DFT results

[HSE06] HfRuNiSi2 (space group I-4m2, #119), Ni_Hf^{×}, 25-atom cell, from the pure elements (remark: doubtful: it includes the strain energy of another functional's geometry): formation energy = 3.04 eV
[PET-OMat-S (machine-learned potential)] MgZn5S5Te (space group P3m1, #156), V_Zn^{×} (site 2 of 5), 48-atom cell, from the pure elements: formation energy = 2.60 eV
[PBEsol+D3(BJ)] HgZnO2(1 1 0) slab (space group I-42d, #122), 3.5 Å film: theoretical band gap = 1.64 eV
[PET-OMAD-S+D3(BJ) (machine-learned potential)] Ga2Al3As2Sb3(11-20) slab (space group R3m, #160), 6.3 Å film: surface energy = 0.85 J/m2
[PBEsol] LiBaBiI3Cl3 (space group P1, #1): bulk modulus = 21 GPa
[optPBE-vdW] La6GeBi2Te3 (space group C2/m): density of states within about 0.4 eV of the Fermi level = 0.431 states/eV per atom
[PBEsol] Mg5Pd (space group P4/mmm, #123), Mg_Pd^{×}, 24-atom cell, Pd-rich: formation energy = 2.07 eV
[rVV10] In7GaSe5S3 (space group Pm, #6) (remark: without LO-TO splitting): highest zone-center phonon frequency = 276 cm-1
[PBEsol] Pd2P (space group Fm-3m, #225): elastic constant C44 = 47.08 GPa, Poisson's ratio (Hill average) = 0.396, longitudinal speed of sound in a polycrystal = 5.135 km/s, transverse speed of sound in a polycrystal = 2.131 km/s, elastic Debye temperature = 291.1 K
[HSE06] Os2B3(10-10) slab (space group P63/mmc, #194), 5.1 Å film (remark: doubtful: it includes the strain energy of another functional's geometry): surface energy = 2.96 J/m2
[r2SCAN+SOC] Sr5Si2As (space group Fmmm, #69), Sb_As, 1 in 4: density of states within about 0.4 eV of the Fermi level = 0.302 states/eV per atom
[r²SCAN] Ba3In5 (space group P63/mmc, #194), V_Ba^{×} (14-fold site), 32-atom cell: density of states within about 0.4 eV of the Fermi level = 0.514 states/eV per atom
[r2SCAN+rVV10+SOC] NbO-type tungsten mononitride, H_i^{×}, 48-atom cell: density of states within about 0.4 eV of the Fermi level = 0.274 states/eV per atom
[PBEsol+DMFT] hcp cobalt: largest lasting moment of a d shell in the paramagnet = 0.672 μB, largest instantaneous moment of a d shell = 1.596 μB
[PBEsol] Hf6In2S (space group Fm-3m, #225): volume = 21.0 Å³/atom
[r²SCAN] CaMg2Pd9 (space group P4/mmm), neutral Pd vacancy (site 2 of 4), 24-atom cell: density of states within about 0.4 eV of the Fermi level = 0.719 states/eV per atom
[PBEsol] In3GaBi4 (space group P-43m, #215): density of states within about 0.4 eV of the Fermi level = 0.511 states/eV per atom
[MACE-MPA-0 (machine-learned potential)] LiTl2TiCl6 (space group R-3): volume = 24.9 Å³/atom
[PBEsol] Cs2SrZn2S4 (space group C2/m), (010) surface, 4.1 Å film: electron affinity = 1.99 eV
[LDA] Ir3Se2Te4 (space group C2/m, #12) (remark: doubtful: it includes the strain energy of another functional's geometry): formation energy = -0.33 eV/atom
[r²SCAN] Co13Ni3 (space group Amm2, #38), V_Co^{×} (site 6 of 7), 32-atom cell, Ni-rich: formation energy = 1.84 eV
[LDA] TlCuHfS3 (space group Cmcm, #63): theoretical widest gap near the Fermi level = 0.741 eV, theoretical gap between filled and empty levels = 0.741 eV
[r²SCAN] Gd5V2O12 (space group C2, #5): theoretical gap between filled and empty levels = 0.903 eV
[HSE06] YPt2Ga, slab model of the (10-10) surface, about 11 Å thick (on the ordered crystal's own axes), with Pd for the outermost Pt: theoretical band gap = 0.00 eV